First-principles data

- TaWCN [Pmm2], +3% uniaxial strain along [001], other dimensions held: GGA-PBE theoretical band gap 0.00 eV
- FeOCl-type ZrNBr: r2SCAN+D3(BJ) (remark: doubtful) CBM effective mass 0.50 m_0
- Gd4IrGa12 [Im-3m, no. 229]: PBE+U average volume per atom 19.3 Å^3/atom
- Zn4HfSiO8 [I-4, no. 82]: GGA-PBEsol polycrystalline shear modulus in the Voigt-Reuss-Hill approximation 30.55 GPa, Hill Young's modulus EH 84.64 GPa, elastic stiffness constant C11 144.7 GPa, elastic stiffness constant C12 112.5 GPa, elastic stiffness constant C13 108.9 GPa